Calculated properties

r2SCAN+U shifted to the HSE06 gap run on Mo₂P₃O₁₂ (P1, No. 1) finished: refractive index at long wavelengths = 2.06, electronic permittivity = 4.24, refractive index at 589 nm = 1.73, birefringence at long wavelengths = 0.113, birefringence at 589 nm = 0.232, onset of direct absorption at 1 per μm = 1.27 eV
r2SCAN+rVV10 shifted to the HSE06 gap run on C₂₂H₂₄N₄O₄Zn (P1̄, No. 2) finished: refractive index at long wavelengths = 1.81, electronic permittivity = 3.26, refractive index at 589 nm = 1.89, birefringence at long wavelengths = 0.426, birefringence at 589 nm = 0.545, Abbe number = 11
r2SCAN+rVV10 shifted to the HSE06 gap run on SrRbCl₃ (Pnma, No. 62) finished: refractive index at long wavelengths = 1.60, electronic permittivity = 2.56, refractive index at 589 nm = 1.62, birefringence at long wavelengths = 0.003, birefringence at 589 nm = 0.003, Abbe number = 49
r2SCAN+U shifted to the HSE06 gap run on MoCrSr₂O₆ (P2₁/c, No. 14) finished: refractive index at long wavelengths = 2.52, electronic permittivity = 6.35, refractive index at 589 nm = 1.93, birefringence at long wavelengths = 0.089, birefringence at 589 nm = 0.528, onset of direct absorption at 1 per μm = 1.54 eV
r2SCAN+rVV10 shifted to the HSE06 gap run on ordered In₀.₂₅Ga₀.₇₅Te (P6₃mc, No. 186) finished: refractive index at long wavelengths = 2.99, electronic permittivity = 8.95, refractive index at 589 nm = 3.40, birefringence at long wavelengths = 0.040, birefringence at 589 nm = 0.083, onset of direct absorption at 1 per μm = 1.65 eV
r2SCAN+rVV10 shifted to the HSE06 gap run on C₁₂H₁₁N₃ (P2₁, No. 4) finished: refractive index at long wavelengths = 1.93, electronic permittivity = 3.73, refractive index at 589 nm = 2.08, birefringence at long wavelengths = 0.175, birefringence at 589 nm = 0.298, Abbe number = 6.4
r2SCAN shifted to the HSE06 gap run on ordered BeSe₀.₅S₀.₅ (P4̄m2, No. 115) finished: refractive index at long wavelengths = 2.30, electronic permittivity = 5.27, refractive index at 589 nm = 2.36, birefringence at long wavelengths = 0.005, birefringence at 589 nm = 0.006, Abbe number = 28
r2SCAN shifted to the HSE06 gap run on NpLaN₃ (Imma, No. 74) finished: refractive index at long wavelengths = 3.17, electronic permittivity = 10.0, refractive index at 589 nm = 3.71, birefringence at long wavelengths = 0.080, birefringence at 589 nm = 0.098, onset of direct absorption at 1 per μm = 2.29 eV
r2SCAN shifted to the HSE06 gap run on BiMgO3 (R-3) finished: refractive index at long wavelengths = 2.34, electronic permittivity = 5.48, refractive index at 589 nm = 3.10, birefringence at long wavelengths = 0.013, birefringence at 589 nm = 0.470, onset of direct absorption at 1 per μm = 2.15 eV
r2SCAN+rVV10 shifted to the HSE06 gap run on MoRb₂Se₂S (C2/m, No. 12) finished: refractive index at long wavelengths = 2.32, electronic permittivity = 5.38, refractive index at 589 nm = 2.74, birefringence at long wavelengths = 0.336, birefringence at 589 nm = 1.502, onset of direct absorption at 1 per μm = 1.29 eV
r2SCAN+rVV10 shifted to the HSE06 gap run on K2SnCl6 (P21/c) finished: refractive index at long wavelengths = 1.73, electronic permittivity = 3.00, refractive index at 589 nm = 1.76, birefringence at long wavelengths = 0.001, birefringence at 589 nm = 0.001, Abbe number = 35 [measured: K2SnCl6 (cubic, Fm-3m): refractive index = 1.657 (at 589 nm)]
r2SCAN+rVV10 shifted to the HSE06 gap run on HgSbI (C2/m, No. 12) finished: refractive index at long wavelengths = 3.03, electronic permittivity = 9.21, refractive index at 589 nm = 3.66, birefringence at long wavelengths = 0.678, birefringence at 589 nm = 1.061, onset of direct absorption at 1 per μm = 1.75 eV
r2SCAN+U shifted to the HSE06 gap run on Mn₃Mg₈O₁₁ (R3̄m, No. 166) finished: refractive index at long wavelengths = 1.80, electronic permittivity = 3.24, refractive index at 589 nm = 1.82, birefringence at long wavelengths = 0.010, birefringence at 589 nm = 0.012, Abbe number = 46
r2SCAN shifted to the HSE06 gap with spin–orbit coupling run on C₁₂H₁₄Cl₂I₄N₂Pb (P2₁/c, No. 14) finished: refractive index at long wavelengths = 2.03, electronic permittivity = 4.10, refractive index at 589 nm = 2.23, birefringence at long wavelengths = 0.183, birefringence at 589 nm = 0.158, onset of direct absorption at 1 per μm = 2.13 eV
r2SCAN shifted to the HSE06 gap run on orthorhombic perovskite TiBaO₃ finished: refractive index at long wavelengths = 2.21, electronic permittivity = 4.88, refractive index at 589 nm = 2.28, birefringence at long wavelengths = 0.066, birefringence at 589 nm = 0.080, Abbe number = 22 [measured: refractive index = 2.395 (orthorhombic, at 589 nm, least principal value), size of the birefringence = 0.115 (orthorhombic, single crystal, 273 K, n_a - n_b, orthorhombic axes, a polar); TiBaO3 (P4mm): electronic permittivity = 5.8 (from n squared)]
r2SCAN shifted to the HSE06 gap run on SrSn(SO4)2 (P-3) finished: refractive index at long wavelengths = 1.72, electronic permittivity = 2.94, refractive index at 589 nm = 1.75, birefringence at long wavelengths = 0.050, birefringence at 589 nm = 0.048, Abbe number = 34
r2SCAN shifted to the HSE06 gap run on Mg₂CaSrF₈ (I4̄, No. 82) finished: refractive index at long wavelengths = 1.42, electronic permittivity = 2.02, refractive index at 589 nm = 1.43, birefringence at long wavelengths = 0.001, birefringence at 589 nm = 0.001, Abbe number = 110
r2SCAN shifted to the HSE06 gap run on Cd₂Pb₃O₈ (C2/m, No. 12) finished: refractive index at long wavelengths = 2.20, electronic permittivity = 4.84, refractive index at 589 nm = 2.45, birefringence at long wavelengths = 0.042, birefringence at 589 nm = 0.087, onset of direct absorption at 1 per μm = 1.97 eV
r2SCAN+rVV10 shifted to the HSE06 gap run on SnY₂Se₄ (Fd3̄m, No. 227) finished: refractive index at long wavelengths = 2.89, electronic permittivity = 8.36, refractive index at 589 nm = 2.79, onset of direct absorption at 1 per μm = 1.75 eV, computed onset above band gap = 0.01 eV, onset of direct absorption at 10 per μm = 1.77 eV
r2SCAN shifted to the HSE06 gap run on IrPtO₄ (I4₁md, No. 109) finished: refractive index at long wavelengths = 4.23, electronic permittivity = 17.9, refractive index at 589 nm = 1.93, birefringence at long wavelengths = 0.359, birefringence at 589 nm = 0.337, onset of direct absorption at 1 per μm = 1.27 eV
r2SCAN shifted to the HSE06 gap with spin–orbit coupling run on Rb2Tl3NpS6 (C2/m) finished: refractive index at long wavelengths = 2.66, electronic permittivity = 7.07, refractive index at 589 nm = 2.96, birefringence at long wavelengths = 0.386, birefringence at 589 nm = 0.397, onset of direct absorption at 1 per μm = 1.64 eV
r2SCAN shifted to the HSE06 gap with spin–orbit coupling run on NaAtBr2 (R-3m) finished: refractive index at long wavelengths = 1.97, electronic permittivity = 3.88, refractive index at 589 nm = 2.10, birefringence at long wavelengths = 0.683, birefringence at 589 nm = 0.857, onset of direct absorption at 1 per μm = 2.12 eV
r2SCAN+rVV10 shifted to the HSE06 gap run on In₂PbBaBr₆ (R3, No. 146) finished: refractive index at long wavelengths = 2.16, electronic permittivity = 4.68, refractive index at 589 nm = 2.29, birefringence at long wavelengths = 0.016, birefringence at 589 nm = 0.054, Abbe number = 11
r2SCAN shifted to the HSE06 gap run on PbAsO₂F (Cmcm, No. 63) finished: refractive index at long wavelengths = 2.13, electronic permittivity = 4.52, refractive index at 589 nm = 2.20, birefringence at long wavelengths = 0.047, birefringence at 589 nm = 0.083, Abbe number = 21